Calculated properties

1. CrPa(PO4)2 (space group C2/m): r²SCAN+U formation energy relative to the convex hull 83 meV/atom, ρ_calc 5.30 g/cm³, E_form (SOC) -2.758 eV atom⁻¹
2. orthorhombic V₂CoGa (space group No. 71): DFT-r2SCAN second-order elastic constant C11 195 GPa, second-order elastic constant C12 131 GPa, second-order elastic constant C13 182 GPa, second-order elastic constant C22 257 GPa, second-order elastic constant C23 118 GPa, second-order elastic constant C33 270 GPa
3. SbOF3 (space group P212121): r²SCAN shifted to the HSE06 gap n_∞ 1.62, high-frequency dielectric constant 2.62, index of refraction at 589 nm 1.64, optical anisotropy Δn in the long-wavelength limit 0.066, double refraction for 589 nm light 0.074, Abbe number (ν_d) 41
4. monoclinic Zr₅Ni (space group No. 8): DFT-r2SCAN partial DOS of Zr 4d states at E_F per eV and Zr atom 1.13, partial DOS of Ni 3d states at E_F per eV and Ni atom 0.45
5. cubic Zr₃NbN (space group No. 221): DFT-r2SCAN average net Bader charge per Zr atom 1.10 e, average net Bader charge per Nb atom -1.29 e, average net Bader charge per N atom -2.02 e
6. tetragonal Ta₄NiP (space group No. 97): DFT-r2SCAN bare intraband plasma frequency ħω_p 3.32 eV, smallest principal Drude plasma energy ħω_p 2.65 eV, position of the lowest plasmon resonance 21.45 eV, solar energy absorption of an opaque layer 44 %, luminous transmittance T_lum for a 10 nm thin film 22 %, hyperbolic bandwidth 0.00 eV
7. C4H6Cl2CuN2O2 (space group Pc): r²SCAN+rVV10 dE_g/dP -16.4 meV/GPa, calculated band-gap deformation potential dE_g/d ln V 0.30 eV, calculated volume deformation potential of the minimum direct band gap 1.90 eV, volume dependence of the magnetic moment, ∂ln m/∂ln V 0.06, bulk modulus 18.2 GPa
8. monoclinic BaY(PO₄)₂ (space group No. 12): r²SCAN shifted to the HSE06 gap calculated absorption onset relative to the band gap 0.28 eV, direct absorption edge (α = 10 μm⁻¹) 2.18 eV, absorption coefficient at 589 nm from direct transitions 0.94 per μm, maximum theoretical PV efficiency for a 0.5-micrometer-thick absorber (direct absorption only) 16.5 %
9. Li2MgSiSe4 (space group Pmn21): r²SCAN shifted to the HSE06 gap direct absorption edge (α = 1 μm⁻¹) 3.73 eV, calculated absorption onset relative to the band gap 0.25 eV, direct absorption edge (α = 10 μm⁻¹) 4.44 eV, absorption coefficient at 589 nm from direct transitions 0.00 per μm, maximum theoretical PV efficiency for a 0.5-micrometer-thick absorber (direct absorption only) 0.6 %
10. trigonal Rb₂LiRhCl₆ (space group No. 164): r²SCAN+rVV10 conduction-band effective mass parallel to the ab plane 1.2 m0, electron effective mass along the c axis 13 m0
11. hexagonal Sr₂Mg₆Ga₃ (space group No. 189): DFT-r2SCAN CIELAB lightness 78, a* 8, CIE b* -3, chroma in the CIE L*a*b* colour space 9
12. Ba2Ag6AuZn (space group C2/m): DFT-r2SCAN Zn NQCC (absolute value) 16.5 MHz, highest ν_NQR(Zn) 4.93 MHz